Simulation summary

We ran r²SCAN + transition-state theory with a kT/h prefactor on non-defect O atom near the interface of a-In2O3 with an a-HfO2 overlayer (0.0 Å into the amorphous HfO2 from interface 1, total charge +1, reaction: O-H → H on another O, sought towards the channel's middle) (remark: one path at one site in one model; may include a change elsewhere in the stack; not checked against measurements) and found that its log₁₀ of the forward reaction rate (s⁻¹) including zero-point energy at 125 °C is 10.7, its log₁₀ of the forward reaction rate (s⁻¹) including zero-point energy at 400 °C is 11.8, its log10 of the backward rate constant in s⁻¹, including ZPE correction, at 125 °C is 3.7 and its log10 of the backward rate constant in s⁻¹, including ZPE correction, at 400 °C is 7.7.
When a copper-on-silicon substitution (CuSi) in 4H-silicon carbide (Si_h site, net magnetic moment 3 μB when the charge is 0 and 2 μB when it is -1) is calculated with r²SCAN + one-dimensional multiphonon theory with HSE06 coupling (remark: other routes probably dominate; such values missed their lab check badly, and real capture can be far faster), the hole capture cross-section σp at 300 K via direct multiphonon emission, defect charge q = -1 before capture is 3.1e-20 cm².
We ran ωB97M-V//ωB97X-D3(BJ) on the gas-phase dissociative electron attachment e⁻ + Rh(O2CH) → Rh⁻ + O2CH (remark: not checked against measurements; an atom's spin-orbit lowering may be too small) and found that its Eth (thermochemical, 0 K) is 2.95 eV.
When CH3CH(CH2)CH3 adsorbed on Al/Ni-terminated NiAl(110) is calculated with rev-vdW-DF2 (remark: this method missed its lab check), the formation energy referenced to gas-phase CH4 and H2 is 2.56 eV.
When a chlorine-on-oxygen substitution complexed with interstitial hydrogen (Cl_{O}–H_{i}) in monoclinic zirconium dioxide in P21/c (charge 0, at a 3-fold site of O, C1 symmetry, local vibrational mode: the 3rd highest of 3) is calculated with r2SCAN, the fractional contribution of the defect's hydrogen atom to the kinetic energy of the mode is 0.91 and the modal KE fraction (O neighbour, 2.32 Å from defect H) is 0.04.
When PCl3 on the bare rhodium (111) surface (adsorbed as the whole molecule, 1.01 per square nanometre) is calculated with r²SCAN+rVV10 (remark: at best metastable, as a reacted form is lower in r2SCAN+rVV10), the adsorption-induced deformation energy of the surface is 0.13 eV, the E(adsorbate in adsorbed geometry) − E(relaxed free adsorbate) is 0.07 eV, the interaction energy between the deformed adsorbate and the deformed surface is -2.57 eV, the non-local van der Waals contribution to the adsorption energy is -0.52 eV, the change in zero-point energy upon adsorption is 0.02 eV and the ω_max of the adsorbate (harmonic) is 540 cm-1.
We ran scalar-relativistic r²SCAN on an isolated pair of neutral Cu and Ga atoms (lowest electronic state found, classical scattering by the repulsive part of the potential, Cu striking Ga at rest, by laboratory energy) (remark: not checked against measurements) and found that its stopping cross section due to elastic nuclear collisions at 191 eV is 340 eV Å², its stopping cross section due to elastic nuclear collisions at 573 eV is 649 eV Å², its stopping cross section due to elastic nuclear collisions at 1911 eV is 1160 eV Å² and its stopping cross section due to elastic nuclear collisions at 5734 eV is 1760 eV Å².
We ran r2SCAN on 4H-SiC (P63mc) with a substitutional Ga concentration of 3.0×10²¹/cm³ (6.25% of C lattice sites) (periodic supercell, dopant charge state q = 0, h site next to 4 Si, undoped r2SCAN cell parameters, site point group 3m, SOC not included) (remark: not checked against measurements; another form is close in energy, and other methods may prefer it) and found that its band velocity relative to the undoped band's (corrected for the array's band folding, valence band, at the level that one hole per dopant would reach) is 0.76, its retained spectral weight of the unfolded valence band at the energy corresponding to one hole per dopant is 63 %, its share of the band on Ga (valence band, at the level that one hole per dopant would reach) is 0.5 % and its share of the band on the replaced atom before doping (valence band, at the level that one hole per dopant would reach) is 4.6 %.
We ran r²SCAN+rVV10 on Hf(OMe)4 adsorbed on amorphous SiO2 with 4.1 F per nm² (adsorbed as the whole molecule, 0.69 per square nanometre) (remark: one small patch, and a learned potential made the glass; the surface is metastable, as it has a lower form; at best metastable, as a reacted form is lower in r2SCAN+rVV10) and found that its adsorption-induced deformation energy of the surface is 2.57 eV, its E(adsorbate in adsorbed geometry) − E(relaxed free adsorbate) is 1.30 eV, its interaction energy between the deformed adsorbate and the deformed surface is -5.17 eV and its non-local van der Waals contribution to the adsorption energy is -0.44 eV.
We ran HSE06 on a gallium-on-aluminum substitution (GaAl) in α-aluminum oxide in R-3c (N↑ − N↓ equivalent to 1 μB at q = -1 and 0 μB at q = -2) (remark: one charge is never the lowest (negative U); such energies were too low in their lab check) and found that its vertical defect-to-conduction-band transition energy, initial charge -2 is 2.64 eV and its classical (Franck-Condon) emission energy for radiative hole capture at charge -2 is 5.47 eV.
We ran LAK on r²SCAN geometries on an O atom (bonded to 3 Zn; 2.78 Å from the defect) at an O vacancy (charge 0; the missing O was bonded to 2 In and 2 Zn; nearest metals In at 1.6 Å, Zn at 1.8 Å, Zn at 2.1 Å, In at 2.3 Å and Ga at 3.7 Å) in amorphous In-Ga-Zn oxide (In:Ga:Zn = 5:1:6) (remark: such values missed their lab check; a learned potential made the glass; the sign means little, as η is near 1) and found that its ¹⁷O C_Q is -2.73 MHz.
When the aqueous cleavage of the Si-Si bond of Si(SiH3)(SnH3)(OH)-SiH3 (a cluster model of SiGeSn) by HF (3 further explicit waters, etchant at 1 mol/L, associative path) is calculated with LC-ωPBE-D3(BJ)/SMD//B3LYP-D4 (remark: this method missed its lab check; the change with temperature is unreliable; a structure keeps a stray imaginary mode), the log10 of the pseudo-first-order Eyring rate constant per bond in s⁻¹ at 80 °C and 1 mol/L etchant is -5.1.
When vacancy-compensated Ba-doped Pca2₁ HfO2, Ba on 3.12% of cation sites and vacancies on 1.56% of O sites (biaxially strained (+3%) (111) film, one Hf31BaO63 special quasi-random supercell, monodomain state, direction 1 the long axis and direction 3 the polar axis, with P measured from fluorite) is calculated with LDA (remark: not checked against measurements), the elastic modulus C44 is 79 GPa, the elastic modulus C55 is 60 GPa and the elastic modulus C66 is 98 GPa.
When one Zr atom on suspended single-layer 1T-HfS2 with a closest-spaced pair of V_S, one per face (at the saddle point for penetration through the sheet) is calculated with r²SCAN+rVV10, the distance from the sheet's mid-plane is 0.58 Å, the atoms-in-molecules (AIM) charge on Zr is 1.61 e, the r_min(Zr–S) is 2.44 Å, the r_min(Zr–Hf) is 3.01 Å and the energy cost of deforming the sheet is 3.32 eV.
We ran RPBE//rev-vdW-DF2 on CH3NCH2 adsorbed on the (111) facet of CoSi2 with Si as the terminating layer (remark: the same calculation in rev-vdW-DF2 missed its lab check) and found that its adsorption energy E_ads (negative = bound) is -0.54 eV and its E_form (ref. CH4(g), NH3(g), H2(g)) is 2.78 eV.
We ran B2GP-PLYP-D3(BJ)//ωB97X-D3(BJ) on the gas-phase ion-pair formation e⁻ + ICl2 → ICl⁺ + Cl⁻ + e⁻ (remark: not checked against measurements) and found that its Eth (thermochemical, 0 K) is 7.26 eV.
When the reaction HfI4 → HfI3* + I* on clean (0001) facet of Co (surface cell area 0.84 nm², p = 10 Pa) is calculated with transition-state theory on optB88-vdW//r²SCAN+rVV10 (remark: r2SCAN+rVV10 missed its lab check on sticking probabilities), the Arrhenius Ea of the reaction from the adsorbed state at 250 °C is 0.27 eV, the log10 of the rate constant from the adsorbed state in s⁻¹ at 250 °C is 9.5, the base-10 logarithm of the reverse rate coefficient in s⁻¹ at 250 °C is 10.5 and the log10 of the forward turnover frequency in s⁻¹ at 250 °C, neglecting the reverse reaction is 3.9.
We ran ωB97M-V//ωB97X-D3(BJ) on the gas-phase dissociation MoO(Me-amd)2⁺ → Mo(Me-amd)2 + O⁺ (Me-amd: N,N'-dimethylacetamidinato) (remark: not checked against measurements) and found that its ΔE_diss(0 K) is 14.98 eV.
We ran HSE06 on a substitutional tellurium impurity (TeSi) in silicon-I (N↑ − N↓ equivalent to 0 μB at q = +2 and 1 μB at q = +1) (remark: from an extrapolated curve; such barriers missed their lab check, and real ones can be far lower) and found that its classical barrier to electron trapping by the defect in charge state +2, from configuration-coordinate curves is 2.41 eV.
We ran PBEsol ΔSCF on r²SCAN+rVV10 geometries on a Cr atom (in C5CrO5; bonded to 5 C, and to Si and Ni of the surface) of reacted Cr(CO)6 (split into C5CrO5 (on Ni and Si) and CO (on Ni)) on clean (010) face of orthorhombic NiSi (Pnma, shortest axis b) (at a coverage of 0.89/nm²) (remark: not checked against measurements; the thin slab distorts; the surface is metastable, as it has a lower form; other products may be lower; less sure for a transition metal in a compound) and found that its ΔBE(Cr 2p3/2) vs. Cr bonded to 6 C in gas-phase Cr(CO)6, after adding the work function Φ of the adsorbate-free surface is -2.39 eV.
We ran r²SCAN+rVV10 on rescaled rev-vdW-DF2 geometries on Cu in place of one Si atom 1.5 Å below the Si-terminated IrSi(011) surface (axes b < a < c) (remark: the same calculation in rev-vdW-DF2 missed its lab check on pure metals) and found that its substitution energy E_sub (Cu on the Si site, elemental solid reference states) is 2.63 eV and its segregation energy relative to the equivalent site 4.5 Å below the surface (negative if this site is favored) is -0.09 eV.
When a C atom (bonded to 3 H and N; C-N 1.35 Å; one of 2 alike) of intact adsorbed ZrCp(NMe2)3 on Ir(111) with a quarter monolayer of O adsorbed at fcc hollows in a (2×2) pattern (at a coverage of 0.98/nm²) is calculated with r²SCAN ΔSCF on r²SCAN+rVV10 geometries (remark: its lab check passed, but had no case like this), the Fermi-referenced C 1s XPS binding energy calibrated to a single measured peak is 284.73 eV.
We ran RPBE//rev-vdW-DF2 on the reaction MoH(CO)* → MoH* + CO* on Mo(110) (remark: this method puts whole depositions too far uphill) and found that its ΔEr (each adsorbed species calculated separately) is 0.46 eV.
We ran r²SCAN+rVV10 on rescaled r²SCAN geometries on the V_Rh–H complex in rhodium aluminide in Pm-3m (1 Rh and 4 Al around the hydrogen atom) (remark: not checked against measurements) and found that its vacancy trapping energy of interstitial hydrogen neglecting zero-point energy (positive when trapping is favorable) is 0.89 eV and its zero-point-corrected vacancy binding energy E_bind of interstitial H (ZPE from r2SCAN, positive when binding is favorable) is 0.87 eV.